Compound	Symmetry	Case	Functional	Remark	Result
iridium(IV) oxide (IrO2)	P42/mnm	interstitial P (P_i) diffusion, at the top of the highest barrier on the 3D diffusion pathway, 3 O neighboring P	r2SCAN	-	lower local-mode energy ħω_⊥ of phosphorus transverse to the path (frozen host) 70 meV; vibrational quantum of P for the higher of two modes orthogonal to the reaction coordinate (rigid host) 86 meV
capacitor at V = 0 (film: wurtzite Al0.67Sc0.33N (0001), both electrodes: TiN (111) with Ti termination)	-	8 cation planes thick, ordered alloy with zigzag chains of the rarer cation, rock-salt TiN strained to fit the film, abrupt single-domain model, polarized from bottom to top, with one added H atom in the top electrode, one per 55 Å², neutral cell, planes counted from the interface that the polarization points away from	r²SCAN+rVV10	not checked against measurements; the electrode is strained by up to 5.6%	cation–anion polar displacement along the film normal in cation plane 1 0.63 Å; cation–anion polar displacement along the film normal in cation plane 2 0.52 Å; cation–anion polar displacement along the film normal in cation plane 3 0.53 Å; cation–anion polar displacement along the film normal in cation plane 4 0.54 Å; cation–anion polar displacement along the film normal in cation plane 5 0.54 Å; cation–anion polar displacement along the film normal in cation plane 6 0.54 Å
inward diffusion of P at the Pt(111) surface	-	2.1 P atoms/nm², from its most stable site on the surface to that up to 2.15 Å deep	r²SCAN+rVV10 + harmonic transition-state theory on rescaled rev-vdW-DF2 geometries and vibrations	not checked against measurements; the highest saddle may be that of a move along the surface	log10 k (k in s⁻¹) at 200 °C -3.1; log10 k (k in s⁻¹) at 300 °C -0.3; log10 k (k in s⁻¹) at 400 °C 1.6
alpha-germanium	-	complex of substitutional S and substitutional Si, at the measured lattice, charge +1, spin 1/2, about Cs symmetry, nucleus: Ge with 3 Ge at 2.42 Å, with the most spin	HSE06	the isotropic part lacks core polarization	isotropic ⁷³Ge hyperfine constant -168 MHz; uniaxial part (A∥ − A_iso)/2 of the Ge-73 hyperfine tensor -23.3 MHz
4H-SiC	P63mc	F on C's site next to interstitial F, on the quasi-cubic site of C, net spin 0 μB at charge +2 and 1 μB at charge +1	HISS	this method missed its lab check	trap level Et − Ev (2+/+) 2.80 eV; trap depth Ec − Et (2+/+) 0.88 eV
clean MgO(100) surface	-	ordered monolayer of the alcohol C10H5F17O (R-OH → RO* + H*, R = 1H,1H,2H,2H-perfluorodecyl, H* on a surface anion), 2.84 molecules/nm², 1 per cell	rev-vdW-DF2	protons moved, so the layer isn't quite the equation's product	N_gauche in the tails 1 per cell; average number of bonds anchoring the adsorbate to the surface 1 per molecule; distance from the adsorbed molecule's O to the surface Mg it is bonded to 2.20 Å
uncovered (100) face of Si0.5Ge0.5, reconstructed into asymmetric dimers with primitive (2×2) periodicity	-	surface Si atom (bonded to 2 Ge, and to O and Ru of the adsorbate; 0.1 Å below the adsorbate-free surface's top heavy atom) beside reacted RuO4 (split into ORu (on Ge and Si), 2 × O (on Ge and Si) and O (on Si)), 0.82 nm⁻² coverage	r²SCAN on r²SCAN+rVV10 geometries	one random arrangement of the alloy; other products may be lower	Q_Bader of Si (ground state) 1.32 e; Bader charge on Si in the core-hole state, including the charge of the hole 0.71 e
osmium monosilicide (OsSi)	Pm-3m	freestanding nanowire (growth direction [111], diameter 0.87 nm), 24 atoms/cell, cell formula Os12Si12	PBEsol + non-self-consistent spin-orbit coupling on rescaled r²SCAN geometries	-	Fermi-level DOS per atom 0.721 states/(eV atom)
a-SiOₓ with x = 1.75 and one extra Co atom	-	q = -1, average of the lowest-energy sites of the cells	r2SCAN	this method missed its lab check; the glass is a bond-switching model	minimum interatomic distance to Co 1.81 Å
single sheet of InS in the GaSe structure type on a polar single sheet of Ga2Se3 in the α-In2Se3 structure type	-	GaSe-type InS on the polar layer's sixfold side, polar-layer dipole pointing away from it, 1×1 on 1×1, polar layer strained to fit	r²SCAN+rVV10	not checked against measurements	E_VBM relative to the top-surface vacuum level, at k = Γ + 0.25(K − Γ) -6.437 eV; wavefunction weight on layer 1 from the bottom at the valence band edge Ev 38 %; wavefunction weight on layer 2 from the bottom at the valence band edge Ev 62 %; CBM energy at the Γ point referenced to the top-surface vacuum level -5.174 eV; fraction of the CBM probability density in layer 1 from the bottom 93 %; fraction of the CBM probability density in layer 2 from the bottom 7 %
alpha-aluminum(III) oxide	R-3c	complex of a C dopant on an Al site and a Ga dopant on an Al site, charge +3, spin 1, about C1 symmetry, nucleus: O with 3 Al at 1.88 to 2.02 Å, with the most spin	PBEsol on HSE06 geometries	-	isotropic hyperfine parameter a for ¹⁷O -13.3 MHz; axial component of the ¹⁷O hyperfine tensor, (A∥ − A_iso)/2 -42.4 MHz; ¹⁷O CQ -7.54 MHz; atomic spin population (Voronoi partitioning) 0.575 electrons
bare bixbyite In2O3(111)	-	etch step *OH + *OH → *O + H2O(g) (H2O forming from OH and a neighbouring OH; once the site has reacted with 2 HF), 1.78 nm² cell	HSE06-D3(BJ)//r²SCAN+rVV10	not checked against measurements; the initial surface may have a lower form; the product is barely a minimum	E(TS) − E(adsorbed products) 0.03 eV
equilibrium between [Ce(C2H4O2)(OH)(H2O)7]³⁺ and [Ce(C2H3O2)(OH)(H2O)6]²⁺ + H2O + H⁺ in water	-	ligand, in any protonation state: acetate	PBE0-D3(BJ)/SMD//B3LYP-D4 with no outer waters and a literature proton hydration energy	the same calculation in ωB97M-V/SMD missed its lab check; the method's mean absolute error on like measurements is 4.1 log units	acid dissociation constant (pKa) at 25 °C -6.2
O interstitial near the amorphous Al2O3/amorphous In3GaZn2O8 interface	-	d = 6.2 Å from interface 2 (a-In3GaZn2O8 side), In_1O_2 neighbour shell at q = +2, In_2Zn_1 at q = -2	HISS	one site in one model; a metastable level in HSE06; not converged with the cell's size; the same calculation in HSE06 missed its lab check	Et − Ev (+2/+1), a-In3GaZn2O8 1.50 eV
molybdenum monocarbide (MoC)	P-6m2	vanadium interstitial	RPBE on r²SCAN geometries	not checked against measurements	solution energy of V relative to bulk V 6.32 eV
CuInP2S6-type AgLaP2S6 monolayer	-	fixed-lattice uniform reversal	r2SCAN	not checked against measurements	barrier to ferroelectric switching 105.02 meV per 10-atom cell
rutile-structured TiO2 with Ti-site co-substitution of 1 Ga and 1 Sb per 16-f.u. supercell	-	most stable configuration found, relaxed to zero stress, Fmm2, undistorted rutile cell axes a ≤ b	PBEsol	the same calculation in PBEsol on the r2SCAN+rVV10 structure missed its lab check; its symmetry isn't settled	ε∞ along a 6.81; high-frequency dielectric constant along b 6.81; optical permittivity ε∞ along c 8.16
clean Cu(111)	-	C atom (bonded to 3 H and C; one of 4 alike) of intact adsorbed SiH2(NEt2)2, 0.67 nm⁻² coverage	r²SCAN ΔSCF on r²SCAN+rVV10 geometries	not checked against measurements	initial-state part of the C 1s shift (relative to C bonded to 3 H and C in gaseous SiH2(NEt2)2, after adding the adsorbate-free surface's work function) 1.21 eV
amorphous phase of In-Ga-Zn-O with 3:1:2 cation stoichiometry	-	In atom (bonded to 5 O; 3.41 Å from the defect) at interstitial H (charge +1; as a hydroxyl; nearest metals In at 2.5 Å, Ga at 2.5 Å, In at 2.6 Å, In at 2.7 Å and Zn at 2.8 Å)	HSE06 on r²SCAN geometries	such values missed their lab check, which had only other elements; a learned potential made the glass	nuclear quadrupole interaction constant C_Q(¹¹⁵In) 218 MHz
initially bare Au(111), after adsorbing 20.6 Cl per nm²	-	reaction 1/2 Cl2(g) → Cl(surface), 0.87 nm² cell	rev-vdW-DF2//r²SCAN+rVV10	r2SCAN+rVV10 missed its lab check; a lower structure may exist; a rebuilt layer, which a real surface needn't reach	mean ΔE_rxn from zero up to this coverage -0.62 eV; average reaction energy from 13.7 per nm² to this coverage -0.40 eV
amorphous Ga-Zn oxide (Ga:Zn = 1:5)	-	O atom (neighbours Ga at 1.80 Å (which has 3 O), Ga at 1.86 Å (4 O), Zn at 1.99 Å (4 O); 2.76 Å from the defect) at an O vacancy (charge +2; the missing O was bonded to 2 Ga and 1 Zn; nearest metals Ga at 2.1 Å, Zn at 2.6 Å, Zn at 3.0 Å, Ga at 3.3 Å and Zn at 3.4 Å), 1 eV broadening, energy scale calibrated to ZnO's measured peak	r²SCAN with a full core hole	not checked against measurements; a learned potential made the glass	σ_peak (O K-edge absorption, 1st of 2 peaks) 0.70 Mb; σ_abs at O K-edge peak 2 of 2 1.06 Mb
oxidative reaction of H2SO5 with the Si–H bond of the silicon model cluster Si(SiH3)2(OH)–H in aqueous medium	-	+3 explicit H2O, [preassociated etchant] = 1 M, stepwise oxidation	LC-ωPBE-D3(BJ)/SMD//B3LYP-D4	this method missed its lab check; the change with temperature is unreliable	log10 k (Eyring, per bond, k in s⁻¹, 80 °C, 1 M preassociated etchant) -8.2; log10 k (Eyring, per bond, k in s⁻¹, 130 °C, 1 M preassociated etchant) -6.7
amorphous ternary oxide containing indium and gallium in a mole ratio of 1 to 2	-	O atom (bonded to 1 In and 2 Ga; 3.59 Å from the defect) at an O vacancy (charge 0; the missing O was bonded to 2 In and 1 Ga; nearest metals In at 1.6 Å, Ga at 1.8 Å, In at 2.7 Å, Ga at 3.0 Å and Ga at 3.3 Å)	LAK on r²SCAN geometries	such values missed their lab check; a learned potential made the glass	oxygen-17 quadrupolar coupling C_Q -3.17 MHz
thermal ALD of Ru on Ru(0001) using Ru(chd)(CO)3 followed by O2 and then NH3	-	doses: 10 Pa for 2 s then 100 Pa for 10 s then 100 Pa for 10 s, with 5 s purges, chd: 1,3-cyclohexadiene	a mean-field microkinetic model on r²SCAN+rVV10//rev-vdW-DF2 (worse than guessing on published processes)	this model missed its lab check; the model has no sink for the precursor's carbon, so any that stays limits growth	ALD window lower temperature limit, 50–400 °C scan 100 °C